Relaxed structures from a DFT study of interstitial O near the interface of amorphous Al2O3 on amorphous In3GaZn2O8

They can include metastable forms and reference structures, such as a clean host or a free molecule. Learned potentials proposed many of the starting structures, and made any amorphous part.

A periodic cell (Al104Ga20In60O317Zn40, charge -1, net moment 1 μB), relaxed in HSE06:
541
Lattice="11 11 0 -11 11 0 0 0 26.1985" pbc="T T T"
O -3.459 9.469 0.244
O 7.542 9.462 0.234
O 0.332 10.065 0.204
O 0.329 21.052 0.201
In -2.755 3.524 0.394
In -2.757 14.524 0.391
O -5.467 7.185 0.614
O 5.532 7.182 0.608
In 2.586 3.743 0.658
In 2.579 14.75 0.654
Zn -4.066 11.229 0.802
Zn 6.94 11.221 0.803
Zn -7.391 11.331 0.771
Zn 3.598 11.337 0.77
O -1.747 5.164 1.024
Ga -5.258 5.301 1.045
O -1.762 16.163 1.031
Ga -5.259 16.3 1.04
In 3.465 7.465 1.094
O 1.312 7.71 1.133
In -1.617 9.09 1.081
O -5.006 14.19 1.133
O 5.992 14.193 1.13
In 3.464 18.459 1.096
O 1.311 18.706 1.135
In -1.615 20.085 1.068
O 3.871 5.218 1.411
In 0.109 6.005 1.421
O 3.87 16.22 1.412
In 0.095 17.008 1.412
Zn 0.059 2.408 1.615
Zn 0.052 13.412 1.611
O -1.813 2.258 1.706
O -7.732 9.666 1.745
O 3.268 9.67 1.744
O -1.82 13.256 1.708
Zn -9.669 9.709 1.948
O -7.699 13.026 1.918
O 3.293 13.034 1.913
Zn 1.331 9.714 1.952
O 1.056 3.963 2.274
O 1.048 14.971 2.268
O -1.538 7.487 2.4
O -5.142 11.125 2.424
O 5.86 11.128 2.419
O -1.531 18.482 2.385
O -2.144 10.495 2.579
O 8.855 10.497 2.563
O -10.134 11.786 2.57
O 0.863 11.796 2.573
O -4.463 5.669 2.744
Zn -2.525 5.722 2.722
O -4.472 16.665 2.744
Zn -2.53 16.719 2.738
In -5.638 13.124 2.77
In 5.36 13.124 2.763
O -7.093 7.256 3.15
O 3.911 7.258 3.146
Zn 4.127 5.166 3.419
Zn 4.121 16.164 3.425
Zn -2.126 2.707 3.54
Ga -0.673 11.084 3.502
Ga 10.32 11.082 3.495
Ga -8.65 12.528 3.478
Ga 2.346 12.544 3.481
Zn -2.131 13.698 3.545
O 0.571 6.49 3.6
In -6.744 9.429 3.58
O 0.249 9.436 3.631
In 4.248 9.436 3.584
O 0.562 17.49 3.605
O 0.243 20.434 3.626
O 7.162 12.96 3.945
O -1.558 4.489 4.023
O -3.847 12.949 3.953
O -1.565 15.482 4.034
Ga -0.798 7.722 4.11
Ga -0.807 18.727 4.103
O -4.866 8.927 4.189
O 6.127 8.937 4.191
In -3.743 10.695 4.163
In 7.247 10.705 4.151
O -6.269 14.497 4.178
O 4.741 14.499 4.158
In 0.649 4.424 4.313
Zn 2.315 7.085 4.297
O -7.48 11.329 4.291
O 3.52 11.344 4.279
In 0.641 15.424 4.31
Zn 2.304 18.086 4.289
O -0.967 1.471 4.609
In -4.564 6.898 4.577
In 6.425 6.904 4.573
O -0.984 12.463 4.616
O 2.665 5.25 4.827
O 2.663 16.255 4.834
O 1.768 2.565 4.886
O 1.761 13.573 4.894
O -2.461 7.135 4.995
O -2.473 18.155 4.964
O -8.079 8.686 5.223
O 2.927 8.691 5.218
Zn 1.171 9.481 5.393
Zn 1.166 20.483 5.384
O -2.19 10.163 5.608
O 8.802 10.18 5.586
In -4.697 13.883 5.619
In 6.289 13.883 5.612
O -4.148 4.994 5.674
O -4.141 15.995 5.665
O -0.166 8.086 5.882
O -0.181 19.101 5.883
Zn -6.666 11.493 6.043
O -4.65 11.486 6.006
Zn 4.304 11.521 6.042
O 6.331 11.518 5.982
In -2.045 4.974 6.058
In -2.044 15.937 6.082
In 3.106 3.872 6.226
O -5.849 6.925 6.24
O 5.15 6.937 6.243
O 0.106 4.862 6.283
In 3.065 14.905 6.268
O 0.111 15.855 6.283
Zn 1.155 1.579 6.529
In -1.858 12.034 6.503
In 9.138 12.053 6.482
Zn 1.162 12.583 6.547
O -6.488 13.375 6.61
O 4.481 13.409 6.602
O -2.906 2.952 6.747
O -2.905 13.93 6.746
In -2.113 8.403 6.845
In -2.152 19.404 6.814
O -9.856 10.646 6.873
O 1.164 10.647 6.877
Zn 0.37 6.574 7.077
In -7.139 8.221 7.099
In 3.88 8.262 7.109
Zn 0.333 17.576 7.065
Zn -5.159 5.465 7.303
Zn -5.147 16.478 7.295
O -0.417 2.06 7.467
O -0.413 13.032 7.473
O -1.67 6.406 7.638
O -6.668 10.252 7.588
O 4.306 10.295 7.579
O -1.69 17.429 7.607
O 2.118 2.805 7.754
O 2.097 13.826 7.791
O 1.773 7.757 7.865
O 1.754 18.743 7.865
O 4.141 4.703 8.039
O -3.836 8.754 7.957
O 7.155 8.759 7.952
In -4.558 10.769 8.021
In 6.424 10.774 7.987
O 4.143 15.719 8.072
Ga 0.921 9.462 8.233
Ga 0.892 20.448 8.217
O -2.648 11.557 8.442
O 8.353 11.567 8.398
In -6.998 13.512 8.697
In 3.986 13.517 8.703
O -0.83 9.107 8.76
In 7.767 13.784 8.848
O -0.85 20.132 8.794
O -4.205 4.85 8.921
O 5.949 12.744 8.912
In -3.207 13.805 8.874
O -4.212 15.811 8.886
O -5.035 12.713 8.965
In 0.347 3.003 9.101
In 0.3 14.002 9.133
O -6.638 7.96 9.17
O 4.353 8.026 9.178
Zn -2.407 16.62 9.246
Zn -2.377 5.594 9.259
O -1.564 14.9 9.568
O -1.586 3.839 9.711
Zn 2.254 7.538 9.839
In -4.479 8.074 9.803
O -9.207 9.615 9.822
O 1.82 9.624 9.843
In -7.084 10.035 9.789
Zn 2.2 18.48 9.829
In 6.543 8.186 9.867
In 3.957 10.057 9.868
O -7.715 11.998 9.918
In 4.726 5.256 9.988
O 3.315 12.021 9.977
In 4.754 16.226 10.04
O 6.066 10.217 10.134
O -4.975 10.079 10.241
In -1.745 11.148 10.249
In 9.255 11.093 10.194
O -0.111 1.286 10.302
Ga -0.899 8.081 10.339
O -0.069 12.243 10.275
O 1.755 3.817 10.369
O -2.539 7.199 10.41
O 1.715 14.767 10.444
O -2.539 18.211 10.413
Ga -0.899 19.059 10.357
O 0.476 6.942 10.632
Zn -9.453 11.439 10.64
Zn 1.57 11.431 10.673
O -6.459 14.295 10.702
O 4.552 14.273 10.703
O 0.461 17.902 10.657
Zn 5.923 12.621 10.906
O -3.026 12.739 10.943
O 7.955 12.686 10.887
O 5.963 6.533 11
Zn -5.068 12.788 10.959
O 3.175 6.349 11.068
O -5.047 6.521 11.149
O 3.141 17.299 11.051
O -1.207 9.534 11.526
O -1.182 20.524 11.532
Ga 2.936 13.849 11.589
Ga -8.095 13.891 11.569
In 1.351 5.39 11.845
In -1.826 2.99 11.894
O -7.349 9.461 11.943
In 1.29 16.303 11.876
O 3.729 9.499 12.021
Zn -3.188 6.459 12.189
Zn -3.272 17.457 12.175
In -6.578 7.44 12.311
O -8.908 12.385 12.272
O 2.1 12.361 12.313
In -2.01 13.863 12.341
O -0.185 4.003 12.425
In 4.544 7.367 12.4
Zn -5.457 10.275 12.381
O -3.071 4.582 12.625
O 6.261 8.6 12.61
O -5.606 12.117 12.648
O -0.305 14.947 12.573
O -3.198 15.563 12.624
O 5.343 12.228 12.685
O 2.816 4.195 12.841
O -4.867 8.542 12.825
Zn 5.486 10.336 12.771
O 2.851 15.16 12.87
O -0.971 1.426 13.301
Ga -1.105 9.005 13.324
Ga -1.104 19.966 13.317
O -0.941 12.297 13.399
O 5.873 5.927 13.507
O -2.369 7.656 13.52
O -2.325 18.581 13.526
Ga 0.849 1.467 13.588
Ga 0.883 12.44 13.647
In -8.534 9.442 13.656
In 2.472 9.426 13.659
O 0.591 8.415 13.759
O 0.603 19.405 13.779
O 0.812 5.712 13.993
O 3.342 7.53 14.034
O 0.847 16.699 13.994
O 3.37 18.523 14.028
Al -0.062 4.23 14.15
Al -4.079 15.358 14.127
Ga 5.902 13.035 14.203
Al -3.496 4.219 14.297
Ga -5.019 12.684 14.293
O -3.272 13.467 14.297
O 5.667 14.877 14.254
Al 0.005 15.212 14.274
Zn 3.752 4.406 14.411
O 7.711 13.416 14.436
O -5.583 14.489 14.394
Zn 3.829 15.444 14.406
In 7.063 8.473 14.549
O -9.613 10.986 14.544
In -3.897 8.66 14.629
O 1.405 10.949 14.579
O 0.937 2.905 14.736
O 6.317 10.422 14.676
O 9.429 9.959 14.826
O -4.536 10.675 14.768
O 1.008 13.867 14.789
O -1.6 9.951 14.857
O -1.566 4.488 15.047
Al 0.721 7.112 14.961
Al 0.724 18.093 14.977
In 9.148 12.089 15.204
In -1.862 12.122 15.29
O -3.727 5.687 15.377
O -1.296 15.421 15.437
O -3.724 16.486 15.534
O -7.948 9.382 15.735
O 3.075 9.362 15.762
O 4.024 5.748 15.938
O -0.826 7.269 15.876
Al -7.375 7.634 15.867
Al 3.608 7.608 15.863
O 5.275 12.564 15.932
O 4.057 16.781 15.919
O -0.828 18.246 15.881
Al -2.039 5.965 15.957
O 5.62 7.645 15.953
O -5.379 7.7 15.956
O -5.697 12.52 16.102
Al -2.034 16.917 16.05
O 1.888 6.862 16.231
O 1.913 17.862 16.229
O 2.98 3.517 16.322
Al -1.249 8.98 16.327
Al -9.185 10.537 16.258
Al 1.844 10.514 16.279
Al 6.153 11.042 16.288
O 3.067 14.527 16.295
Al -1.254 19.963 16.292
Al -5.229 5.868 16.398
Al 1.212 2.653 16.501
Al 5.722 5.849 16.493
Al -4.774 11.076 16.469
O -2.947 8.521 16.643
O 8.056 8.487 16.598
Al 1.282 13.629 16.562
O -0.626 2.078 16.677
Al 2.36 5.188 16.73
O -0.549 13.047 16.744
Al 2.423 16.192 16.735
O 7.827 11.414 16.782
O 0.294 9.723 16.941
O -3.075 11.406 16.889
O -8.984 12.147 16.898
O 2.121 12.126 16.891
O 0.28 20.724 16.925
Al -6.459 13.87 16.974
Al 4.581 13.86 16.965
O 0.629 4.318 17.059
O 0.757 15.319 17.091
O 5.747 15.191 17.23
Al -1.171 14.661 17.267
O -5.32 15.201 17.342
Al -1.224 3.593 17.399
O -5.496 9.822 17.445
O 5.498 9.838 17.401
O -2.113 5.175 17.545
Al -4.474 8.26 17.515
Al 6.546 8.282 17.494
O -2.081 16.238 17.702
O -2.933 13.935 17.77
O 8.039 13.899 17.838
O 3.839 7.737 17.878
O -7.165 7.76 17.874
O -4.384 6.418 17.977
O -4.391 17.441 17.998
Al -3.733 4.473 18.119
Al -3.729 15.475 18.124
O -8.418 10.282 18.227
Al 4.082 9.394 18.338
O 2.59 10.254 18.251
Al 7.913 12.239 18.337
Al -6.938 9.409 18.353
Al -3.055 12.317 18.392
O 2.52 5.314 18.479
O 4.237 13.035 18.463
O -6.843 13.063 18.487
O 2.592 16.316 18.485
Al 0.826 9.634 18.679
Al 2.576 12.133 18.717
Al -8.476 12.156 18.724
Al 0.822 20.645 18.664
O 1.408 2.592 18.835
O 1.472 13.573 18.802
Al 2.685 6.973 18.968
Al 2.69 17.981 18.966
Al 1.078 4.386 19.098
O -4.54 11.671 19.141
O -0.754 14.529 19.128
Al 1.111 15.387 19.062
O -0.817 3.514 19.198
O 1.306 8.015 19.177
O 6.476 11.623 19.173
O 1.324 19.039 19.173
O -4.198 8.55 19.271
O 6.822 8.572 19.254
O -0.864 9.121 19.278
O -0.856 20.12 19.27
O 9.321 11.906 19.363
O -1.674 11.953 19.419
O 0.019 5.777 19.462
Al -0.099 12.889 19.503
O 0.073 16.797 19.453
Al -0.128 1.874 19.553
O -10.23 11.226 19.568
O 0.763 11.219 19.559
Al -3.806 6.826 19.711
Al -3.792 17.839 19.71
O -3.52 4.775 19.878
Al -0.359 7.465 19.918
O -3.531 15.766 19.885
Al -1.56 16.073 19.861
Al -0.344 18.47 19.909
Al -1.584 5.065 19.961
O -2.095 6.834 20.046
Al -5.952 12.589 19.972
Al 5.084 12.568 19.977
O -2.079 17.841 20.034
O -6.491 9.396 20.142
O 4.52 9.387 20.139
Al -4.643 10.029 20.277
Al 6.37 10.024 20.286
Al -1.526 10.399 20.261
Al 9.472 10.379 20.262
O -7.681 11.915 20.425
O 3.354 11.907 20.406
O 3.411 6.809 20.564
O 3.414 17.82 20.564
O 1.807 4.346 20.924
O -5.088 6.422 20.892
O 5.918 6.434 20.887
O 1.834 15.333 20.902
O -3.047 10.246 21.048
O -5.113 13.87 20.979
O 5.903 13.868 20.98
O 7.962 10.242 21.068
O 0.421 1.921 21.292
Al -6.193 7.806 21.301
Al 4.809 7.804 21.297
O 0.443 12.927 21.257
Al -4.868 15.672 21.31
Al 6.116 15.669 21.334
O -5.446 11.404 21.366
O 5.563 11.4 21.39
Al -7.226 10.517 21.479
Al 3.779 10.507 21.477
Al -10.057 11.209 21.462
Al 0.932 11.215 21.451
O -1.184 4.658 21.639
O 0.128 7.455 21.63
O -8.936 9.846 21.56
O 2.06 9.854 21.552
O -1.182 15.667 21.578
Al 2.925 16.523 21.642
O 0.129 18.47 21.625
Al 2.921 5.526 21.659
O -0.608 10.432 21.741
O 10.398 10.43 21.74
O -4.859 8.833 21.966
O 6.144 8.832 21.969
Al 1.347 3.121 22.1
Al 1.354 14.123 22.08
O 4.335 4.602 22.223
O 4.341 15.601 22.221
Al -4.507 12.712 22.3
Al 6.495 12.712 22.309
Al 1.674 8.181 22.391
Al 1.678 19.173 22.389
Al 0.086 5.779 22.524
Al 0.075 16.777 22.477
O -7.4 8.287 22.593
O 3.599 8.298 22.584
Al -3.467 9.615 22.637
Al 7.534 9.607 22.65
O -2.849 13.322 22.683
O 8.15 13.317 22.702
O -3.841 4.873 22.843
O 1.859 6.332 22.814
O -3.84 15.875 22.83
O 1.851 17.319 22.792
Al -2.196 4.126 22.991
O -8.268 13.434 23.023
O 2.735 13.439 23.018
Al -2.183 15.145 22.95
O 0.609 4.069 23.344
O -7.036 10.941 23.285
O 3.959 10.94 23.286
O 0.595 15.062 23.317
Al -0.58 10.019 23.43
O -10.004 11.427 23.441
O 0.99 11.437 23.433
Al -0.575 21.007 23.428
O -2.056 8.926 23.46
O -4.001 11.107 23.547
Al -6.878 14.413 23.516
Al 4.121 14.415 23.519
O -2.052 19.917 23.463
O 7.01 11.105 23.566
O -5.438 13.397 23.688
O 5.563 13.399 23.692
O -1.233 16.899 23.721
O -1.223 5.912 23.757
O 0.712 8.826 23.86
Al -8.372 11.87 23.881
Al 2.624 11.874 23.873
O 0.716 19.817 23.86
O -6.029 6.451 24.101
O 4.972 6.457 24.092
Al -4.482 5.78 24.242
Al -6.894 7.917 24.218
Al 4.103 7.92 24.211
Al -4.485 16.772 24.23
Al -5.608 10.816 24.332
Al 5.388 10.815 24.334
Al 8.524 12.513 24.26
Al -2.459 12.55 24.251
Al -1.794 7.406 24.404
Al -1.792 18.389 24.393
O -1.674 3.372 24.611
O -1.194 11.339 24.561
O 9.808 11.326 24.562
O -1.677 14.377 24.591
O -3.486 7.14 24.832
O -5.657 9.116 24.814
O 5.346 9.114 24.808
O -3.484 18.127 24.828
Al 0.062 3.826 24.975
Al 0.06 14.83 24.955
O 2.78 8.056 25.348
O -7.008 14.386 25.301
O 3.993 14.391 25.302
Al 0.515 0.588 25.352
Al 0.512 11.597 25.35
O 2.78 19.045 25.35
O 2.33 11.613 25.548
O -4.412 4.647 25.597
Al 0.978 8.414 25.62
O -8.667 11.601 25.554
O -3.555 12.799 25.637
O 7.442 12.792 25.648
Al -5.331 13.579 25.587
Al 5.663 13.572 25.592
O -4.426 15.637 25.587
Al 0.979 19.401 25.617
O -0.783 7.79 25.786
Al -4.497 8.225 25.816
Al 6.505 8.216 25.806
O -5.825 11.761 25.824
O 5.169 11.76 25.824
O 0.428 13.314 25.849
O -0.778 18.767 25.777
O 0.435 2.305 25.854
O 1.012 4.917 25.983
O 1.005 15.92 25.971
